Calculated properties

With PBEsol, we obtain for the band of the symmetric Mo-O stretch of OH bonded to three Mo (one mode per cell) at the reacting site before the step OH* → O* + H* (earlier: OH is adsorbed alone) on bare Mo(110) (1.1 nm² cell) (remark: such values missed their lab check in r2SCAN+rVV10) a harmonic wavenumber of 456 cm-1. Calculations on the band of the Si-O stretch of OH bonded to Si (mixed with the motion of the slab's own bonds; one mode per cell) at the reacting site after the step O-HfBr3* + H2S → O-HfBr2(SH)* + HBr (earlier: HfBr4 binds at O-H and loses Br as HBr) on α-cristobalite SiO₂(101) surface with 4.9 single silanol groups per nm² (cell area 1.6 nm²) with PBEsol (remark: such values missed their lab check in r2SCAN+rVV10; the product may have lower forms) yield a harmonic wavenumber of 935 cm-1. Calculations on the band of the Si-N stretch of NH bonded to Ga and Si (mixed with the skeletal bend at Si bonded to three C and N; one mode per cell) at the reacting site after the step N-H* + SiMe3(NMe2) → N-SiMe3* + HNMe2 on GaN(101̄0) with all Ga on-top sites singly occupied by NH₂ and all N on-top sites by H (cell area 1.0 nm²) with rev-vdW-DF2 (remark: the product may have lower forms) yield a harmonic wavenumber of 868 cm-1. Calculations on a pair made of a substitutional silicon impurity and a carbon self-interstitial in diamond (C) (charge +1, C1 but nearly Cs symmetry, local vibrational mode: the 3rd highest of 3, mostly of atoms other than the defect's C) with RPBE at r2SCAN's lattice yield a harmonic wavenumber of 1448 cm-1. Calculations on the band of the O-H stretch of OH bonded to Si (one mode per cell) on amorphous Si₂N₂O surface terminated with 1.7 NH₂, 3.4 OH and 3.4 NH groups per nm² (cell area 1.2 nm²) with rev-vdW-DF2 (remark: such values missed their lab check in r2SCAN+rVV10; one small patch, and a learned potential made the glass) yield a harmonic wavenumber of 3668 cm-1. With rev-vdW-DF2, we obtain for the band of the free N-H stretch of hydrogen-bonded NH2 bonded to Hf and Si (one mode per cell) at the reacting site after the step N-H* + Hf(NMe2)4 → N-Hf(NMe2)3* + HNMe2 on β-phase Si₃N₄ (101̄0) surface with areal densities of 4.5 NH₂/nm² and 4.5 NH/nm² (cell area 1.3 nm²) (remark: such values missed their lab check in r2SCAN+rVV10; the product may have lower forms) a harmonic wavenumber of 3352 cm-1. Calculations on S on C's site next to Si on C's site in 4H-SiC (space group P63mc) (4H polytype, charge +2, C1 symmetry, local vibrational mode: the highest of 3, in a phonon gap) with RPBE at r2SCAN's lattice (remark: its lab check passed, but had no case like this) yield a harmonic wavenumber of 679 cm-1. With rev-vdW-DF2, we obtain for the band of the umbrella of GeH3 bonded to Ge (one mode per cell) at the reacting site after the step Ge2H6(g) → Ge2H5* + H* (at the two atoms of one dimer (bare Si and bare Ge)) on otherwise H-terminated Si(001)-2×1 (cell area 2.4 nm²) (remark: the product may have lower forms) a harmonic wavenumber of 758 cm-1. Calculations on the band of the Mo-O stretch of O bonded to Mo and Zr (one mode per cell) at the reacting site after the step O-H* + MoO2Cl2 → O-MoO2Cl* + HCl on hydroxylated monoclinic ZrO2(001), with 7.5 bridging OH per nm² (1.1 nm² cell) with rev-vdW-DF2 (remark: such values missed their lab check in r2SCAN+rVV10; the product may have lower forms) yield a harmonic wavenumber of 849 cm-1. Calculations on a boron-for-germanium substitution in quartz-type GeO₂ (charge -1, C2 symmetry, local vibrational mode: the 2nd highest of 4, in a phonon gap) with RPBE at r2SCAN's lattice (remark: its lab check passed, but had no case like this) yield a harmonic wavenumber of 752 cm-1. With HSE06 at r2SCAN's lattice, we obtain for a silicon-for-indium substitution in cubic InP (space group #216) (charge +1, Td symmetry, local vibrational mode: the 2nd highest of 2 found about its light atoms, 3-fold degenerate, in a phonon gap) (remark: its lab check passed, but had no case like this; further local modes may be missing) a harmonic wavenumber (64-site cell, one k-point) of 210 cm-1. With PBEsol, we obtain for the band of the rock of CH3 bonded to Si (mixed with the wag of SiH2 bonded to C and Si; 2 modes per cell) at the reacting site after the step SiH3CH3(g) → SiH2CH3* + H* (at the two atoms of one dimer (bare Si and bare Si)) on clean Si₀.₅Ge₀.₅(001)-2×1 (cell area 2.5 nm²) (remark: the product may have lower forms) a harmonic wavenumber (intensity-weighted mean) of 822 cm-1. With rev-vdW-DF2, we obtain for the band of the in-plane vibration of H bonded to three Rh (the higher in wavenumber of 2 such; one mode per cell) at the reacting site before the step Br* + H* → HBr (earlier: HBr dissociates at a bond to H) on clean (111) surface of rhodium (cell area 1.0 nm²) (remark: such values missed their lab check in r2SCAN+rVV10) a harmonic wavenumber of 763 cm-1. With HSE06 at r2SCAN's lattice, we obtain for a pair made of a phosphorus-for-silicon substitution and silicon on the hafnium site in hafnon (HfSiO₄) (charge -1, C1 symmetry, local vibrational mode: the only one, mainly a stretch of O-P) (remark: its lab check passed, but had no case like this; may lie within the host's longitudinal optical band) a harmonic wavenumber of 1188 cm-1. Calculations on Si on Ga's site next to Si on Ga's site in zinc-blende GaP (space group F-43m) (charge 0, Cs symmetry, local vibrational mode: the 3rd highest of 6) with RPBE at r2SCAN's lattice (remark: the structure may be metastable in r2SCAN) yield a harmonic wavenumber (64-site cell, one k-point) of 475 cm-1. Calculations on the band of the bend of OH bonded to two Hf (the higher in wavenumber of 2 such; 2 modes per cell) at the reacting site before the step O-H* + Si(nPr)Cl3 → O-Si(nPr)Cl2* + HCl on hydroxylated (1̄11)-oriented monoclinic HfO₂ surface with 2.3 × 10¹⁴ terminal and 2.3 × 10¹⁴ bridging OH per cm² (cell area 1.3 nm²) with rev-vdW-DF2 (remark: such values missed their lab check in r2SCAN+rVV10) yield a harmonic wavenumber (intensity-weighted mean) of 1075 cm-1. Calculations on the band of the skeletal bend at Al bonded to C and three O (mixed with the Ga-O stretch of O bonded to Al, Ga and Zn; the higher in wavenumber of 2 such; one mode per cell) at the reacting site before the step O-AlMe(OiPr)* + H2O → O-Al(OH)(OiPr)* + CH4 (earlier: AlMe2(OiPr) monomer binds at O-H and loses Me as CH4) on InGaZnO₄ (amorphous, surface OH: 6.9 nm⁻²) (cell area 1.2 nm²) with rev-vdW-DF2 (remark: such values missed their lab check in r2SCAN+rVV10; one small patch, and a learned potential made the glass; less sure, as it couples to atoms that were held) yield a harmonic wavenumber of 501 cm-1. With r2SCAN, we obtain for a pair made of a carbon-for-sulfur substitution and a tungsten-for-molybdenum substitution in molybdenite (MoS₂) (space group #194) (2H polytype, at the measured lattice, charge 0, Cs symmetry, local vibrational mode: the 3rd highest of 3) a harmonic wavenumber of 611 cm-1 and a harmonic wavenumber (¹³C in place of ¹²C at the defect's C) of 591 cm-1. Calculations on a pair made of a gallium-for-magnesium substitution and an interstitial hydrogen atom in B1 MgO (charge 0, C3v symmetry, local vibrational mode: the 2nd highest of 2, a bend or wag of H across its bond to Ga, 2-fold degenerate) with HSE06 at r2SCAN's lattice yield a harmonic wavenumber of 1160 cm-1. Calculations on a pair made of a magnesium-for-hafnium substitution and a nitrogen-for-oxygen substitution in HfZrO₄ (space group #7) (polar orthorhombic phase, Hf and Zr in alternate (001) planes, charge +3, at a 3-fold site of O, C1 symmetry, local vibrational mode: the 3rd highest of 3) with PBEsol at r2SCAN's lattice (remark: its lab check passed, but had no case like this) yield a harmonic wavenumber of 839 cm-1. Calculations on the band of the bend of OH bonded to three Al (the 4th highest in wavenumber of 4 such; 2 modes per cell) at the reacting site after the step O-H* + SiMe3(NMe2) → O-SiMe3* + HNMe2 on hydroxylated α-Al₂O₃(11̄02) with terminal and bridging OH densities of 4.1 and 4.1 nm⁻² (cell area 1.2 nm²) with r2SCAN+rVV10 (remark: such values missed their lab check in r2SCAN+rVV10; the product may have lower forms) yield a harmonic wavenumber (intensity-weighted mean) of 1076 cm-1 and a harmonic wavenumber with D in place of H of 774 cm-1. Calculations on a pair made of a silver-for-zinc substitution and an interstitial lithium atom in zincite (ZnO) (charge 0, Cs symmetry, local vibrational mode: the 2nd highest of 6) with PBEsol at r2SCAN's lattice (remark: its lab check passed, but had no case like this; may lie within the host's longitudinal optical band) yield a harmonic wavenumber of 597 cm-1. With r2SCAN, we obtain for a pair made of a silicon-for-indium substitution and a silicon-for-indium substitution in bixbyite In₂O₃ (space group #206) (charge +2, C1 symmetry, further mode above the host's phonon bands: the only one, largest on an O with 3 In as neighbours) (remark: further local modes may be missing) a harmonic wavenumber of 674 cm-1. Calculations on the band of the antisymmetric deformation of CH3 bonded to Ru (2 modes per cell) at the reacting site after the step Pt(MeCp)Me3 → Pt(MeCp)Me2* + Me* on Ru(0001) with 0.25 ML of O in hcp hollows, (2×2) (cell area 1.0 nm²) with rev-vdW-DF2 (remark: such values missed their lab check in r2SCAN+rVV10; the product may have lower forms) yield a harmonic wavenumber (intensity-weighted mean) of 1378 cm-1. Calculations on a pair made of a silicon-for-gallium substitution and a zinc-for-gallium substitution in CuAu-type InGaAs₂ (In and Ga in alternate (001) planes (the real alloy is mostly random), charge 0, Cs symmetry, local vibrational mode: the 3rd highest of 3) with HSE06 at r2SCAN's lattice yield a harmonic wavenumber (64-site cell, one k-point) of 360 cm-1. With r2SCAN+rVV10, we obtain for the band of the torsion of CH3 bonded to N (4 modes per cell) at the reacting site after the step Hf(NMe2)4 → Hf(NMe2)3* + NMe2* on clean (111) surface of iridium (cell area 1.0 nm²) (remark: such values missed their lab check in r2SCAN+rVV10; the product may have lower forms) a harmonic wavenumber (intensity-weighted mean) of 316 cm-1 and a harmonic wavenumber with D in place of H of 273 cm-1. With r2SCAN, we obtain for a pair made of a substitutional gallium impurity and a substitutional nitrogen impurity in α-Ge (at the measured lattice, charge 0, C3v symmetry, local vibrational mode: the 2nd highest of 2) a harmonic wavenumber of 397 cm-1, a harmonic wavenumber (64-site cell, one k-point) of 402 cm-1 and a harmonic wavenumber (¹⁵N in place of ¹⁴N at the defect's N) of 385 cm-1. Calculations on a pair made of a boron-for-aluminum substitution and the nitrogen vacancy in wurtzite AlN (space group #186) (charge +2, Cs symmetry, local vibrational mode: the 2nd highest of 2) with RPBE at r2SCAN's lattice yield a harmonic wavenumber of 965 cm-1. With r2SCAN, we obtain for O on As's site next to O on As's site in zinc-blende AlAs (space group F-43m) (charge +2, C2v symmetry, local vibrational mode: the 7th highest of 10 found about its light atoms, in a phonon gap) (remark: its lab check passed, but had no case like this; further local modes may be missing) a harmonic wavenumber of 270 cm-1 and a harmonic wavenumber (¹⁸O in place of ¹⁶O at both of the defect's O) of 263 cm-1.